Computed values

We ran rev-vdW-DF2 on Bi_{Ge} in W2GeSi3 in Amm2 (16.7% Bi doping) and found that its density of states within about 0.4 eV of the Fermi level is 0.185 states/eV per atom.